DFT results

the gas-phase reaction BMe2(NEt2) → BMe2(NHEt) + C2H4 was studied in PBE0-D3(BJ) (remark: not checked against measurements), where its single-step enthalpy barrier at 298 K equals 338.9 kJ mol⁻¹ and its STS − S_reactants at 298 K and 1 bar, single step equals 0 J/(mol K).